Computed values

When an O atom (bonded to 2 In, 1 Ga and 1 Zn at 1.84 to 2.35 Å) in InGaZnO₄ in the amorphous phase (defect-free, quenched sample 7) is calculated with r²SCAN (remark: such values missed their lab check; a learned potential made the glass), the ¹⁷O NMR quadrupolar coupling parameter C_Q is -2.62 MHz and the EFG tensor asymmetry is 0.87.
When the reaction aniline → NHPh* + H* (by N-H scission, opening one of the surface's Si-O bonds) on α-cristobalite SiO2(101) with 4.9 NH2 per nm² (1.63 nm² cell) is calculated with r²SCAN+rVV10 (remark: this method missed its lab check on barriers; the slab has a lower form; the surface is metastable, as it has a lower form), the Ea from the adsorbed state is 2.20 eV and the TS energy relative to separated reactants is 1.46 eV.
We ran r²SCAN+rVV10 on the reaction Hf-O + NH3 → Hf-NH2 + H-O of one molecule with one Hf-O bond in HfO₂ glass (at one 2.25 Å bond picked as typical, with the attacked Hf bonded to 6 O, and the leaving O to 3 Hf at angles of 106° and 140° to the bond, with the molecule beside it, before it reacts) (remark: a learned potential made the glass; other bonds change too) and found that its Hf–O distance (attacked atom to leaving atom) is 2.21 Å, its interatomic distance from the attacked Hf center to the N of the reacting molecule is 3.02 Å, its distance d(N–H) between the molecule's N and the H being transferred is 1.04 Å and its distance of the transferred hydrogen atom from the leaving oxygen atom is 3.38 Å.